DFT results

We ran the RPA on a reaction (on r²SCAN's orbitals, with some energies from r²SCAN) on MoMnP (molybdenum manganese phosphide) (space group #62) (remark: from its rivals) and found that its average potential for lithium uptake down to 0.05 V in the random phase approximation is 0.58 V.
When Mn2NbS6 (manganese niobium sulfide) (space group #12) is calculated with the RPA on a reaction (on r²SCAN's orbitals, with some energies from r²SCAN) (remark: from its rivals and with the correction of another form of a product), the average potential for lithium uptake down to 0.05 V in the random phase approximation is 1.71 V.
When Zr3TaSe8 (zirconium tantalum selenide) (space group #166) is calculated with the RPA on a reaction (on r²SCAN's orbitals, with some energies from r²SCAN+rVV10) (remark: from its rivals), the average potential for lithium uptake down to 0.05 V in the random phase approximation is 1.18 V.
We ran the RPA on a reaction (on r²SCAN's orbitals) on hematite (ferric oxide) (reaction: anode_Li) and found that its average potential for lithium uptake down to 0.05 V in the random phase approximation is 1.65 V.